DFT results

compound, space group, case, method, result
Al5CuIr4, "P4/mmm, tetragonal", "gold incorporated on the copper sublattice (Au_Cu), 1 in 4", DFT (LDA), average DOS within approximately ±0.4 eV of the Fermi level 0.250 states/eV per atom
Rh3Ti5, "P6_3/mcm, hexagonal", "neutral rhodium-site vacancy (V_Rh), 32-atom cell", optB88-vdW, average DOS within approximately ±0.4 eV of the Fermi level 1.312 states/eV per atom
Pt2Se8SnTi, "P3m1, trigonal", "antimony incorporated on the tin sublattice (Sb_Sn), 1 in 4", optB88-vdW, average DOS within approximately ±0.4 eV of the Fermi level 0.309 states/eV per atom
CrIrO8Sc2, "Cmmm, orthorhombic", -, DFT (LDA), average DOS within approximately ±0.4 eV of the Fermi level 0.531 states/eV per atom; spin polarisation near the Fermi level 20.24 %; maximum spin magnetic moment on a single atom 1.349 μB
TiAl3-type Pd3In, I4/mmm, "Al substituting for In, 1 in 8", r2SCAN+SOC, average DOS within approximately ±0.4 eV of the Fermi level 0.485 states/eV per atom
Sn2Si5, P1, -, SCAN, average DOS within approximately ±0.4 eV of the Fermi level 0.087 states/eV per atom
FeIrTi2, "P4/mmm, tetragonal", "neutral iron antisite on the titanium site (Fe_Ti), 32-atom cell", DFT (PBEsol), average DOS within approximately ±0.4 eV of the Fermi level 0.720 states/eV per atom; spin polarisation near the Fermi level 22.43 %; net magnetic moment of the simulation cell (spin only) 7.468 μB; maximum spin magnetic moment on a single atom 2.660 μB
Pt9SbSn2, "P4/mmm, tetragonal", "neutral interstitial nitrogen atom (N_i), 24-atom cell", hybrid DFT (HSE06), average DOS within approximately ±0.4 eV of the Fermi level 0.278 states/eV per atom